DFT results

When Al-doped monoclinic HfO2 (P21/c) with Al on 6.25% of cation sites and charge-compensating vacancies on 1.56% of O sites (clamped to the polar phase's (111) plane at 0% biaxial strain, in its own lowest orientation, one quasi-random Hf30Al2O63 cell) is calculated with GGA-PBEsol (remark: not checked against measurements; the monoclinic phase is strongly distorted), the shortest edge of the pseudocubic cell is 5.027 Å, the middle edge of the pseudocubic cell is 5.142 Å and the longest edge of the pseudocubic cell is 5.374 Å.

When the non-polar Pbcn phase of HfO2 with 12.5% of the cations replaced by Al and 12.5% by Nb (stress-free, one quasi-random Hf24Al4Nb4O64 cell) is calculated with LDA (remark: not checked against measurements), the shortest edge of the pseudocubic cell is 4.814 Å, the middle edge of the pseudocubic cell is 5.062 Å and the longest edge of the pseudocubic cell is 5.570 Å.

When monoclinic (P21/c) HfO2 with La on 9.38% of the cation sites and P on 9.38% of the cation sites (stress-free, one quasi-random Hf26La3P3O64 cell) is calculated with r2SCAN+rVV10 (remark: not checked against measurements), the shortest edge of the pseudocubic cell is 5.142 Å, the middle edge of the pseudocubic cell is 5.227 Å and the longest edge of the pseudocubic cell is 5.354 Å.

We ran GGA-PBEsol on P21/c monoclinic HfO2 with 6.25% La and 6.25% Al cation-site substitution and 3.12% compensating O-site vacancies (stress-free, one quasi-random Hf28La2Al2O62 cell) (remark: not checked against measurements) and found that its shortest edge of the pseudocubic cell is 5.104 Å, its middle edge of the pseudocubic cell is 5.177 Å and its longest edge of the pseudocubic cell is 5.277 Å.

We ran r2SCAN+rVV10 on the nonpolar orthorhombic Pbcn polymorph of HfO2 (clamped to the polar phase's (001) plane at +1% biaxial strain, in its own lowest orientation) (remark: not checked against measurements) and found that its shortest edge of the pseudocubic cell is 5.069 Å, its middle edge of the pseudocubic cell is 5.283 Å and its longest edge of the pseudocubic cell is 5.569 Å.

When P21/c monoclinic ZrO2 with 12.5% La and 6.25% Ce cation-site substitution and 3.12% compensating O-site vacancies (stress-free, one quasi-random Zr26La4Ce2O62 cell) is calculated with r2SCAN+rVV10 (remark: not checked against measurements), the shortest edge of the pseudocubic cell is 5.227 Å, the middle edge of the pseudocubic cell is 5.292 Å and the longest edge of the pseudocubic cell is 5.368 Å.

We ran r2SCAN+rVV10 on P42/nmc-phase HfO2 whose cation sites are 18.8% Er and whose O sites are 4.69% vacant, the vacancies compensating the dopant (stress-free, one quasi-random Hf26Er6O61 cell) (remark: not checked against measurements; the tetragonal cell is distorted, and is tetragonal only on average; nearer to cubic than to tetragonal) and found that its shortest edge of the pseudocubic cell is 5.101 Å, its middle edge of the pseudocubic cell is 5.112 Å and its longest edge of the pseudocubic cell is 5.131 Å.

We ran LDA on the antipolar Pbca phase of HfO2 with 12.5% Si substitution on the cation sublattice (stress-free, one quasi-random Hf28Si4O64 cell) (remark: not checked against measurements) and found that its shortest edge of the pseudocubic cell is 4.932 Å, its middle edge of the pseudocubic cell is 4.999 Å and its longest edge of the pseudocubic cell is 5.092 Å.

We ran GGA-PBEsol on ZrO2:Si (6.25 cat%) in the monoclinic P21/c phase (clamped to the polar phase's (001) plane at +3% biaxial strain, in its own lowest orientation, one quasi-random Zr30Si2O64 cell) (remark: not checked against measurements) and found that its shortest edge of the pseudocubic cell is 5.111 Å, its middle edge of the pseudocubic cell is 5.189 Å and its longest edge of the pseudocubic cell is 5.449 Å.

When ZrO2 with the tetragonal P42/nmc structure (clamped to the polar phase's (111) plane at -2% biaxial strain, in its own lowest orientation) is calculated with GGA-PBEsol (remark: not checked against measurements), the shortest edge of the pseudocubic cell is 5.050 Å, the middle edge of the pseudocubic cell is 5.052 Å and the longest edge of the pseudocubic cell is 5.186 Å.

When P42/nmc-phase ZrO2 whose cation sites are 12.5% Ga and whose O sites are 3.12% vacant, the vacancies compensating the dopant (clamped to the polar phase's (111) plane at -2% biaxial strain, in its own lowest orientation, one quasi-random Zr28Ga4O62 cell) is calculated with r²SCAN (remark: not checked against measurements; the tetragonal cell is distorted, and is tetragonal only on average), the shortest edge of the pseudocubic cell is 5.065 Å, the middle edge of the pseudocubic cell is 5.103 Å and the longest edge of the pseudocubic cell is 5.167 Å.

We ran r2SCAN+rVV10 on polar orthorhombic (Pca21) ZrO2 with Gd on 6.25% of the cation sites and compensating vacancies on 1.56% of the O sites (clamped to the polar phase's (001) plane at +3% biaxial strain, in its own lowest orientation, one quasi-random Zr30Gd2O63 cell) (remark: not checked against measurements) and found that its shortest edge of the pseudocubic cell is 4.994 Å, its middle edge of the pseudocubic cell is 5.240 Å and its longest edge of the pseudocubic cell is 5.435 Å.

We ran r²SCAN on antipolar orthorhombic (Pbca) ZrO2 with Mn on 3.12% of the cation sites and compensating vacancies on 1.56% of the O sites (stress-free, one quasi-random Zr31MnO63 cell) (remark: not checked against measurements) and found that its shortest edge of the pseudocubic cell is 5.044 Å, its middle edge of the pseudocubic cell is 5.111 Å and its longest edge of the pseudocubic cell is 5.266 Å.

We ran r2SCAN+rVV10 on Ti-doped tetragonal ZrO2 (P42/nmc) with 6.25% of the cation sites substituted (clamped to the polar phase's (001) plane at +1% biaxial strain, in its own lowest orientation, one quasi-random Zr30Ti2O64 cell) (remark: not checked against measurements; the tetragonal cell is distorted, and is tetragonal only on average) and found that its shortest edge of the pseudocubic cell is 5.060 Å, its middle edge of the pseudocubic cell is 5.091 Å and its longest edge of the pseudocubic cell is 5.317 Å.

We ran r²SCAN on tetragonal (P42/nmc) HfO2 with Gd on 12.5% of the cation sites and compensating vacancies on 3.12% of the O sites (clamped to the polar phase's (001) plane at +2% biaxial strain, in its own lowest orientation, one quasi-random Hf28Gd4O62 cell) (remark: not checked against measurements; the tetragonal cell is distorted, and is tetragonal only on average) and found that its shortest edge of the pseudocubic cell is 5.100 Å, its middle edge of the pseudocubic cell is 5.179 Å and its longest edge of the pseudocubic cell is 5.379 Å.

When Sc-doped monoclinic HfO2 (P21/c) with Sc on 18.8% of cation sites and charge-compensating vacancies on 4.69% of O sites (stress-free, one quasi-random Hf26Sc6O61 cell) is calculated with HSE (remark: not checked against measurements), the shortest edge of the pseudocubic cell is 5.145 Å, the middle edge of the pseudocubic cell is 5.156 Å and the longest edge of the pseudocubic cell is 5.281 Å.

We ran LDA on P42/nmc-phase ZrO2 whose cation sites are 9.38% Mn and whose O sites are 4.69% vacant, the vacancies compensating the dopant (stress-free, one quasi-random Zr29Mn3O61 cell) (remark: not checked against measurements; an electronic state is unsure) and found that its shortest edge of the pseudocubic cell is 5.027 Å, its middle edge of the pseudocubic cell is 5.028 Å and its longest edge of the pseudocubic cell is 5.074 Å.

When P21/c monoclinic ZrO2 with 12.5% La and 6.25% Si cation-site substitution and 3.12% compensating O-site vacancies (stress-free, one quasi-random Zr26La4Si2O62 cell) is calculated with GGA-PBEsol (remark: not checked against measurements), the shortest edge of the pseudocubic cell is 5.217 Å, the middle edge of the pseudocubic cell is 5.242 Å and the longest edge of the pseudocubic cell is 5.345 Å.

We ran r2SCAN+rVV10 on m-phase HfO2 (P21/c) containing yttrium at 3.12% and niobium at 3.12% of all cations (stress-free, one quasi-random Hf30YNbO64 cell) (remark: not checked against measurements) and found that its shortest edge of the pseudocubic cell is 5.095 Å, its middle edge of the pseudocubic cell is 5.190 Å and its longest edge of the pseudocubic cell is 5.261 Å.

We ran GGA-PBEsol on Si-doped tetragonal ZrO2 (P42/nmc) with 9.38% of the cation sites substituted (stress-free, one quasi-random Zr29Si3O64 cell) (remark: not checked against measurements) and found that its shortest edge of the pseudocubic cell is 5.034 Å, its middle edge of the pseudocubic cell is 5.041 Å and its longest edge of the pseudocubic cell is 5.213 Å.

When the antipolar Pbca phase of HfO2 with 6.25% Ti substitution on the cation sublattice (clamped to the polar phase's (001) plane at +3% biaxial strain, in its own lowest orientation, one quasi-random Hf30Ti2O64 cell) is calculated with r²SCAN (remark: not checked against measurements), the shortest edge of the pseudocubic cell is 4.873 Å, the middle edge of the pseudocubic cell is 5.161 Å and the longest edge of the pseudocubic cell is 5.399 Å.

We ran r²SCAN on P42/nmc ZrO2 containing 6.25% uncompensated V_O per O site (stress-free, Zr32O60 cell) (remark: not checked against measurements) and found that its shortest edge of the pseudocubic cell is 5.081 Å, its middle edge of the pseudocubic cell is 5.081 Å and its longest edge of the pseudocubic cell is 5.198 Å.

We ran r²SCAN on P42/nmc-phase ZrO2 whose cation sites are 6.25% Al and whose O sites are 1.56% vacant, the vacancies compensating the dopant (clamped to the polar phase's (001) plane at -3% biaxial strain, in its own lowest orientation, one quasi-random Zr30Al2O63 cell) (remark: not checked against measurements) and found that its shortest edge of the pseudocubic cell is 4.903 Å, its middle edge of the pseudocubic cell is 5.118 Å and its longest edge of the pseudocubic cell is 5.279 Å.

When Ca-doped monoclinic HfO2 (P21/c) with Ca on 3.12% of cation sites and charge-compensating vacancies on 1.56% of O sites (clamped to the polar phase's (001) plane at +2% biaxial strain, in its own lowest orientation, one quasi-random Hf31CaO63 cell) is calculated with r²SCAN (remark: not checked against measurements), the shortest edge of the pseudocubic cell is 5.134 Å, the middle edge of the pseudocubic cell is 5.139 Å and the longest edge of the pseudocubic cell is 5.356 Å.